With r²SCAN+rVV10, we obtain for CrSe4Te2W2 (P3m1) ((0001) biaxial strain, ε = +1.5%) an energy relative to the unstrained cell of 6.115 meV/atom and a mean in-plane stress, positive in tension of 2.892 GPa.
With PET-MAD-S 1.6 (machine-learned potential), we obtain for ordered HgSe0.8Te0.2 (R3m) ((0001) biaxial strain, ε = -3%) an energy relative to the unstrained cell of 12.72 meV/atom and a mean in-plane stress, positive in tension of -2.171 GPa.
With PET-OMat-S (machine-learned potential), we obtain for In4PbPd6Sn (C2/m) ((100) biaxial strain, ε = +0.5%) an energy relative to the unstrained cell of 0.313 meV/atom and a mean in-plane stress, positive in tension of 0.532 GPa.
With r²SCAN, we obtain for HfRb4Se4 (I-42m) ((001) biaxial strain, ε = +0.75%) an energy relative to the unstrained cell of 0.389 meV/atom and a mean in-plane stress, positive in tension of 0.186 GPa.
Calculations on Ga6AsP5 (C222) (+1.6% uniaxial strain along [010], other dimensions held) with GGA-PBEsol yield an energy relative to the unstrained cell of 1.910 meV/atom and a uniaxial stress, positive in tension of 2.047 GPa.
Calculations on Cu2Fe2O5S2Sr3 (I4/mmm) ((001) biaxial strain, ε = +2%) with SevenNet-l3i5 (machine-learned potential) yield an energy relative to the unstrained cell of 6.663 meV/atom and a mean in-plane stress, positive in tension of 3.516 GPa.
Calculations on BInPSb (P3m1) (-3.6% [1-100] uniaxial strain, lateral dimensions fixed) with MACE-MPA-0 (machine-learned potential) yield an energy relative to the unstrained cell of 9.902 meV/atom and a uniaxial stress, positive in tension of -4.136 GPa.
Calculations on AgBaSe3Y (Cmcm) ((001) biaxial strain, ε = +2%) with r²SCAN yield an energy relative to the unstrained cell of 6.425 meV/atom and a mean in-plane stress, positive in tension of 1.879 GPa.
Calculations on LaNaO6Ti2 (P4/mmm) (-1.6% axial strain in the [110] direction) with GGA-PBEsol yield an energy relative to the unstrained cell of 2.449 meV/atom and a uniaxial stress, positive in tension of -4.228 GPa.
Calculations on kesterite-type Cu2Se4SnZn (-2% axial strain in the [100] direction) with r²SCAN yield an energy relative to the unstrained cell of 1.352 meV/atom and a uniaxial stress, positive in tension of -0.884 GPa.
Calculations on LaYAl2O6 (Imm2) (-0.8% uniaxial strain along [100]) with PET-OMat-S (machine-learned potential) yield an energy relative to the unstrained cell of 0.689 meV/atom and a uniaxial stress, positive in tension of -2.542 GPa.
With SevenNet-0 (machine-learned potential), we obtain for CrNi6W (Pmm2) (+2% [010] uniaxial strain, lateral dimensions fixed) an energy relative to the unstrained cell of 4.631 meV/atom and a uniaxial stress, positive in tension of 6.270 GPa.
Calculations on MgO3Si post-perovskite (Cmcm) (+1.2% axial strain in the [100] direction) with r²SCAN yield an energy relative to the unstrained cell of 2.029 meV/atom and a uniaxial stress, positive in tension of 7.104 GPa.
Calculations on 27H-CSi (+0.5% axial strain in the [11-20] direction) with MACE-MPA-0 (machine-learned potential) yield an energy relative to the unstrained cell of 0.333 meV/atom and a uniaxial stress, positive in tension of 2.019 GPa.
With r²SCAN+D3(BJ), we obtain for gray Se (+3% axial strain in the [11-20] direction) an energy relative to the unstrained cell of 0.607 meV/atom and a uniaxial stress, positive in tension of 0.260 GPa.
With BEEF-vdW, we obtain for UCdO4 (Cmmm) (+2.4% uniaxial strain along [001], other dimensions held) an energy relative to the unstrained cell of 7.243 meV/atom and a uniaxial stress, positive in tension of 6.564 GPa.
With PET-OMat-S (machine-learned potential), we obtain for CuO (P42/mmc) ([001], [100] shear strain component = +3%) an energy relative to the unstrained cell of 0.328 meV/atom and a shear stress of 0.352 GPa.
Calculations on Ta7V (Pmmm) (-1.6% biaxial strain in the (100) plane) with PET-OMat-S (machine-learned potential) yield an energy relative to the unstrained cell of 5.232 meV/atom and a mean in-plane stress, positive in tension of -3.090 GPa.
With GGA-PBEsol, we obtain for Ti2CdI4 (C2/m) (-0.8% biaxial strain in the (001) plane) an energy relative to the unstrained cell of 0.951 meV/atom and a mean in-plane stress, positive in tension of -0.363 GPa.
With r²SCAN, we obtain for In2Mg5Pd (I4/mmm) ((001) biaxial strain, ε = -1%) an energy relative to the unstrained cell of 1.033 meV/atom and a mean in-plane stress, positive in tension of -0.881 GPa.
Calculations on BrO2U (Cmcm) (+2.4% axial strain in the [100] direction) with MACE-MPA-0+D3(BJ) (machine-learned potential) yield an energy relative to the unstrained cell of 11.67 meV/atom and a uniaxial stress, positive in tension of 7.446 GPa.
With GGA-PBEsol, we obtain for O3W (Pbcn) (+3.6% axial strain in the [001] direction) an energy relative to the unstrained cell of 2.060 meV/atom and a uniaxial stress, positive in tension of 2.209 GPa.
Calculations on BC3Hf4 (Pm-3m) (+0.8% axial strain in the [111] direction) with PET-MAD-S 1.6 (machine-learned potential) yield an energy relative to the unstrained cell of 0.815 meV/atom and a uniaxial stress, positive in tension of 2.657 GPa.
With MACE-MPA-0 (machine-learned potential), we obtain for AuY4Zn (P4/mmm) ((001) biaxial strain, ε = +2.4%) an energy relative to the unstrained cell of 6.998 meV/atom and a mean in-plane stress, positive in tension of 1.702 GPa.